We ran PBEsol ΔSCF on r2SCAN+rVV10 geometries on a surface O atom (bonded to 2 Si, and to Hf of the adsorbate; 2.4 Å below the adsorbate-free surface's top heavy atom) beside reacted Hf(OMe)4 (split into C3H9HfO3 (on O and Si) and CH3O (on Si)) on dehydrated amorphous SiO$_{2}$ with strained, exposed Si sites and 1.4 free OH/nm² (θ = 0.69 nm⁻²) (remark: its lab check passed, but had no case like this; one small patch, and a learned potential made the glass; the surface is metastable, as it has a lower form; other products may be lower) and found that its E$_{B}$(O 1s) (adsorbate-free surface E$_{vac}$ = 0, calibrated to one experimental line) is 538.43 eV and its O 1s BE shift from the substrate signal is 0.25 eV.